DFT results

Formula & Space group & Case & Method & Remark & Result \\
\hline
amorphous In-Zn oxide (In:Zn = 1:3) & - & Zn atom (bonded to 4 O at 1.94 to 2.04 Å), defect-free, quenched sample 2 & r²SCAN & such values missed their lab check; a learned potential made the glass & ⁶⁷Zn C_Q 14.9 MHz; EFG tensor asymmetry 0.50 \\
Rh & Fm-3m & solute Ni on the (111) surface, unreconstructed, with the B step (close-packed, with a triangular microfacet), on the vicinal (332) surface with terraces 12.3 Å wide, one Ni per 8.0 Å of step, with Ni attached to the step as an adatom & GGA-PBEsol & - & Ni magnetic moment 0.0 μ_B \\
non-crystalline In-Zn oxide of metal composition In:Zn = 1:1 & - & O atom (neighbours Zn at 2.06 Å (which has 4 O), In at 2.11 Å (5 O), In at 2.13 Å (5 O), In at 2.15 Å (6 O); 2.65 Å from the defect) at an O vacancy holding one H (charge +1; as H on metal; the missing O was bonded to 3 In and 1 Zn; nearest metals Zn at 2.0 Å, In at 2.2 Å, In at 2.2 Å, In at 2.7 Å and Zn at 3.3 Å) & r²SCAN & not checked against measurements; a learned potential made the glass; without the cell's charged background, about 0.2 eV higher per unit of positive charge; with the core hole its sign may differ & initial-state O 1s binding energy relative to the average for oxygen in the defect-free film 0.33 eV; O 1s binding energy shift in the initial-state approximation, relative to the same atom without the defect 0.40 eV \\
the reaction CH3C(CH)O* + O* → CH3C(C)O* + OH* on Ni(111) & - & - & r2SCAN+rVV10//rev-vdW-DF2 & not checked against measurements & reaction energy with each species adsorbed separately 0.18 eV \\
Zn_i in amorphous LaAlO$_{3}$ & - & mean of per-cell minimum-energy sites & r²SCAN & not checked against measurements; a learned potential made the glass & trap level E$_{t}$ − E$_{v}$ (2+/0) 2.96 eV \\
amorphous SiO$_{2}$ surface bearing 4.1 OH groups per nm² & - & reaction [CH3O3S]* + HfCl4 → Cl* + [CH3O3S]HfCl3 at a full inhibitor layer of methanesulfonic acid (bound by MeSO3H + OH* → CH3SO3* + H2O; 3.4 per nm²), less one molecule per cell,, 1.45 nm² surface unit cell, gas-phase pressure of 10 Pa & transition-state theory on HSE06-D3(BJ)//r2SCAN+rVV10 & not checked against measurements; an unconfirmed saddle; one patch of a glass that a learned potential made; the separated products may be too high; the slab has a lower form; with estimated vibrations & log₁₀ of the net reaction rate per surface site (s⁻¹) at 150 °C, side reactions ignored -1.8; log₁₀ of the net reaction rate per surface site (s⁻¹) at 250 °C, side reactions ignored -0.7; log₁₀ of the net reaction rate per surface site (s⁻¹) at 350 °C, side reactions ignored -0.8 \\
TiN (titanium(III) nitride) & No. 225 & slip by 1/2[1-10] on (111) & RPBE on r2SCAN geometries & not checked against measurements & unstable stacking-fault energy, also relaxed sideways 1441 mJ/m² \\
amorphous Si3N4 with 4.3 NH2 and 4.3 NH per nm² & - & reaction [C5H7O2]* + HfCpCl3 → Cl* + [C5H7O2]Hf(C5H5)Cl2 (HfCpCl3 = trichloro(cyclopentadienyl)hafnium) at a full inhibitor layer of acetylacetone (enol) (bound by Hacac + NH2* → C5H7O2* + NH3; 3.4 per nm²), less one molecule per cell,, 1.16 nm² cell, gas at 10 Pa & transition-state theory on rev-vdW-DF2//r2SCAN+rVV10 & not checked against measurements; its edge-sharing tetrahedra may be unusually reactive; one patch of a glass that a learned potential made; the slab has a lower form; with estimated vibrations & log10(k/s⁻¹) from the adsorbed state at 250 °C -9.6 \\
dissociation of adsorbed CH$_{2}$OH into adsorbed HCHO and H on Mo(111) & - & - & rev-vdW-DF2 & not checked against measurements & reaction energy with each species adsorbed separately -0.92 eV \\
tmeda adsorbed on Co/Si-terminated CoSi(100) precovered with 15.4 Si per nm² & - & 1.56 nm² cell, tmeda: tetramethylethylenediamine & rev-vdW-DF2 & this method missed its lab check on clean surfaces; the surface itself rearranges; an adsorbed state may be short-lived; the layer is metastable; the clean surface's cell may differ in width & ΔΔE_ads vs. clean surface (positive = weaker binding) 0.81 eV \\
the gas-phase dissociative electron attachment e⁻ + BCl2I → BCl2 + I⁻ & - & - & CCSD(T)//ωB97X-D3(BJ) & not checked against measurements & 0 K thermochemical threshold energy 0.42 eV \\
amorphous InGaZnO_x (In/Ga/Zn molar ratio 2/1/1) & - & O atom (bonded to 3 In and 1 Ga at 1.83 to 2.33 Å), defect-free quenched configuration #4 & r²SCAN & such values missed their lab check; a learned potential made the glass & electric quadrupole coupling constant C_Q of the O-17 nucleus -2.49 MHz; EFG tensor asymmetry 0.65 \\
bare, unpassivated amorphous InGaZnO$_{4}$ & - & surface Zn atom (bonded to 3 O, and to Cl of the adsorbate; 1.7 Å below the adsorbate-free surface's top heavy atom) beside intact adsorbed MoO2Cl2, coverage 0.86 × 10¹⁴ cm⁻² & PBEsol ΔSCF on r2SCAN+rVV10 geometries & its lab check passed, but had no case like this; one small patch, and a learned potential made the glass; partly dissociated, with a bond stretched by over 18%; its calibration, in a metal, may not carry over; at best metastable, as a reacted form is lower & BE(Zn 2p3/2) relative to E$_{vac}$ of the surface prior to adsorption (single-line experimental calibration) 1027.59 eV \\
Sb_Ga in free-standing monolayer GaS & - & - & dielectric-dependent range-separated hybrid r2SCAN & such values missed their lab check & trap level E$_{t}$ − E$_{v}$ (2+/+) 0.91 eV; trap depth E$_{c}$ − E$_{t}$ (2+/+) 3.38 eV; charge-state transition energy E(+2/+1) on the absolute vacuum scale -6.42 eV; trap level E$_{t}$ − E$_{v}$ (+/0) 1.55 eV; donor ionization energy (+/0) 2.74 eV; charge-state transition energy E(+1/0) on the absolute vacuum scale -5.78 eV \\
reaction Al(CH3CH(CH2)CH3)2(Cp)* → Al(CH3CH(CH2)CH3)2* + (Cp)* on Al-terminated Al3Ti(110) & - & - & harmonic transition-state theory on r2SCAN+rVV10//rev-vdW-DF2 & the same calculation in rev-vdW-DF2 missed its lab check on barriers & log10(k$_{1}$/s⁻¹), forward step, T = 200 °C 9.7; log10(k$_{1}$/s⁻¹), forward step, T = 300 °C 10.2; log10(k$_{1}$/s⁻¹), forward step, T = 400 °C 10.5; log10 k$_{b}$ (s⁻¹ per site, unit coverages) at 300 °C 2.4; log10 of the reactive uptake coefficient per gas-surface collision at T = 300 °C -1.4 \\
GaN (gallium mononitride) & - & Si$_{Ga}$-Cd$_{Ga}$ complex, net spin moment: 1 μB for charge +1, 0 μB for charge 0 & HSE & such values missed their lab check & effective phonon energy ħΩ in charge state +1, along the +1/0 configuration coordinate 30 meV; reorganisation energy λ for q = 0, starting at the q = +1 equilibrium geometry 0.47 eV; HR factor, q = 0, starting at the q = +1 geometry 10; effective phonon energy ħΩ in charge state 0, along the +1/0 configuration coordinate 37 meV; photoluminescence linewidth at 0 K for recombination of a conduction-band electron with the defect in charge state +1 0.39 eV \\
an O vacancy near the interface of amorphous HfO2 on monolayer WSe2 & - & 3.5 Å into the amorphous HfO2 from interface 2, at a site bonded to 4 Hf & HSE06+D3(BJ) & one site in one model; a metastable level; not converged with the cell's size; this method missed its lab check & thermodynamic charge transition level ε(+1/0) relative to the valence band maximum of monolayer WSe$_{2}$ 1.65 eV; transition level below conduction band of monolayer WSe2 (+1/0) 0.09 eV; +1/0 trap level above the valence band edge of amorphous HfO$_{2}$ 3.95 eV; thermodynamic transition level (+1/0), energy below the conduction band minimum of amorphous HfO$_{2}$ 1.60 eV \\
unimolecular decomposition of TaH$_{2}$Cl(g) to TaH$_{2}$(g) and Cl(g) & - & - & ωB97M-V//ωB97X-D3(BJ) & not checked against measurements; a ground state's spin is unsure & bond dissociation energy D_0 5.27 eV \\
nitrogen substituting for oxygen in amorphous indium zinc oxide with In:Zn = 1:5 & - & O site, d(O–Zn) = 1.94, 1.94, 2.03, 2.14 Å in the pristine structure & HSE06 (relaxed in HSE06) & a learned potential made the glass; not checked against measurements, and a related check on crystals missed; one site in one model & reaction energy for filling the oxygen vacancy with ½N$_{2}$ (charge state 0 → -1, Fermi level at the CBM, negative if favorable) 1.23 eV; reaction energy for filling the oxygen vacancy with ½N$_{2}$ (charge state +2 → -1, Fermi level at the CBM, negative if favorable) 1.91 eV \\
amorphous InGaZnO_x (In/Ga/Zn molar ratio 5/1/6) & - & O atom (bonded to 3 In and 1 Ga; 2.81 Å from the defect) at an O vacancy holding two H (charge 0; as two H on metals; the missing O was bonded to 1 In and 3 Zn; nearest metals Zn at 1.9 Å, Zn at 1.9 Å, In at 2.1 Å, Zn at 2.2 Å and In at 3.6 Å) & r²SCAN & not checked against measurements; a learned potential made the glass; with the core hole its sign may differ & initial-state O 1s binding energy relative to the average for oxygen in the defect-free film 0.60 eV; O 1s binding energy shift in the initial-state approximation, relative to the same atom without the defect -0.02 eV \\
gaseous WF5(OEt) & - & name: ethoxopentafluorotungsten & ωB97X-D3(BJ) & - & Hirshfeld atomic charge of W 0.93 e; lowest Hirshfeld partial charge on any F atom -0.20 e; highest Hirshfeld charge on any F atom -0.19 e; Hirshfeld partial charge of the ethoxo group 0.04 e \\
a-SiCN:H (39 at.% H, Si$_{36}$N$_{22}$C$_{28}$H$_{54}$) & - & reaction Si-C + H2S → Si-SH + H-C of one molecule with one Si-C bond, for one representative 1.9 Å Si–C bond, attacked Si coordinated by 1 N and 3 C, leaving C by 1 H and 3 Si, at 104°, 110° and 121° to the breaking bond & rev-vdW-DF2 on r2SCAN+rVV10 geometries & barely checked against measurements; the glass is a bond-switching model; probably about 0.2 eV too low, to judge by coupled cluster on molecules & E$_{TS}$ (vs. free gas + empty glass) 2.78 eV; activation energy E$_{a}$ from the lowest-energy pre-reaction state at the bond 1.90 eV \\
SiCl$_{2}$I$_{2}$ adsorbate on Mo$_{3}$Si(110), Si-terminated & - & - & r2SCAN+rVV10//rev-vdW-DF2 & the same calculation in rev-vdW-DF2 missed its lab check & surface binding energy of the adsorbate, E$_{b}$ (negative if bound) -2.05 eV; E$_{form}$ using HCl, SiH$_{4}$, HI and H$_{2}$ gases as references -5.04 eV \\
NiSb2 & Pnnm & r2SCAN structure, axes c < a < b & GGA-PBEsol & - & specific Sharvin conductance, (001) plane 0.577 ×10¹⁵ S/m²; specific Sharvin conductance, (100) plane 0.550 ×10¹⁵ S/m²; specific Sharvin conductance, (010) plane 0.485 ×10¹⁵ S/m²; specific Sharvin conductance, (110) plane 0.532 ×10¹⁵ S/m²; specific Sharvin conductance, (101) plane 0.588 ×10¹⁵ S/m²; specific Sharvin conductance, (011) plane 0.556 ×10¹⁵ S/m² \\
single Cu atom on free-standing ML 1T-TiS$_{2}$ with a top-bottom S vacancy pair at the shortest possible separation & - & - & RPBE on r2SCAN+rVV10 geometries & not checked against measurements; the empty opening is metastable; a trap on the path costs more to leave; assumes that the spin changes freely & E$_{b}$ for penetration through the sheet, from the landing site 0.66 eV \\
beta-gallium sesquioxide & - & point defect Rh$_{Ga}$, lowest-energy configuration for each charge state & DD-r2SCAN & not checked against measurements & Ω$_{rel}$ for q = +2 with E$_{F}$ at the valence-band maximum 2.0 Å3; ΔV$_{rel}$ (q = +2, E$_{F}$ = E$_{C}$) 16.3 Å3 \\
clean Si(100)-p(2×2) with buckled dimers & - & Cl atom (bonded to P; one of 3 alike) of intact adsorbed PCl3, coverage 0.85 × 10¹⁴ cm⁻² & r2SCAN ΔSCF on r2SCAN+rVV10 geometries & not checked against measurements; at best metastable, as a reacted form is lower; less sure, as electrons probably drifted into a level that the hole pulls down & Cl 2p3/2 binding energy shift relative to Cl bonded to P in gas-phase PCl$_{3}$ -1.17 eV; core-hole screening part of the Cl 2p3/2 CLS relative to Cl bonded to P in an isolated PCl$_{3}$ molecule -2.33 eV \\
pristine W(110) & - & reaction MoCl5 → MoCl4* + Cl* at a full inhibitor layer of benzaldehyde (bound by benzaldehyde → C7H5O* + ½ H2; 2.0 per nm²), less one molecule per cell,, in-plane cell area 1.48 nm² & optB88-vdW//r2SCAN+rVV10 & not checked against measurements & ΔE‡ relative to the separated reactants -5.73 eV; ΔE‡ (from the adsorbed state) 0.35 eV; transition-state destabilization by the inhibitor (positive if raised), inhibited minus uninhibited surface at their respective best sites 0.27 eV; reaction energy from the separated reactants to the adsorbed products -6.10 eV \\
asymmetric 40.5° grain boundary (5 -14 3)/(-5 -13 6) (Σ23) in CsCl-type IrAl & - & - & PBEsol + Landauer transport & the same calculation in r2SCAN missed its lab check on pure metals' clean boundaries; a form of nearly equal energy has another resistance; may not be converged & specific resistance (resistance × area) 7.04 fΩ m²; mean probability of electron backscattering into the (5 $\bar{1}$4 3) grain for incidence from that grain 69.5 %; mean probability of electron backscattering into the ($\bar{5}$ $\bar{1}$3 6) grain for incidence from that grain 69.9 %; Landauer G/A 0.09894 ×10¹⁵ S/m² \\
La$_{2}$Si$_{2}$O$_{7}$ (amorphous) & - & reaction Si-O + H2O → Si-OH + H-O of one molecule with one Si-O bond, scission of one typical 1.6 Å bond, first shell of attacked Si: 4 O, of departing O: 1 Si + 2 La, O-centered angles involving this bond 124° and 134° & r2SCAN+rVV10 & a learned potential made the glass; other bonds change too & ΔZPE of the pre-reaction complex (vs. free molecule + bare glass) 0.06 eV; ZPVE contribution to the reaction energy ΔE$_{r}$ (w.r.t. the gas-phase reactant and guest-free glass) 0.09 eV \\
gaseous AlF3(NHMe2) & - & name: (dimethylamine)trifluoroaluminium & binary-encounter-Bethe (BEB) theory on Hartree-Fock orbitals with an ωB97M-V threshold & not checked against measurements & total electron ionization cross section at 200 eV 10.2 Å²; total electron ionization cross section at 500 eV 6.47 Å²; total electron ionization cross section at 1000 eV 4.05 Å² \\
SiF$_{2}$* → SiF* + F* on the Si-terminated CoSi$_{2}$(111) surface & - & - & harmonic transition-state theory on RPBE//rev-vdW-DF2 & - & log10(k$_{1}$/s⁻¹), forward step, T = 200 °C 1.3; log10(k$_{1}$/s⁻¹), forward step, T = 300 °C 3.3; log10(k$_{1}$/s⁻¹), forward step, T = 400 °C 4.7; log10 k$_{b}$ (s⁻¹ per site, unit coverages) at 300 °C 4.6; log10 of the reactive uptake coefficient per gas-surface collision at T = 300 °C -0.5 \\